Calculated properties

CpHf(NMe2)3 adsorbed on clean Mo(110) (associative (non-dissociative) adsorption at 0.89 nm⁻²) was studied in rev-vdW-DF2 (remark: partly dissociated, with a bond stretched by over 18%), where its shortest Hf-Mo bond length between adsorbate and surface equals 3.04 Å.